Simulation summary

r2SCAN+rVV10 run on bare Ru(0001) slab, reaction Ru(tmm)(CO)3 → Ru(tmm)(CO)2* + CO* (Ru(tmm)(CO)3 = tricarbonyl(trimethylenemethane)ruthenium) at a full inhibitor layer of bis(dimethylamino)dimethylsilane (bound by SiMe2(NMe2)2 → SiC6H17N2* + ½ H2; 1.9 per nm²), cell footprint 1.57 nm² (remark: the inhibitors move aside, over an unknown barrier) finished: reacting Ru-C distance at the transition state (shorter of two) = 1.87 Å, reacting Ru-C distance at the transition state (longer of two) = 2.56 Å, reacting Ru-Ru distance at the transition state = 2.76 Å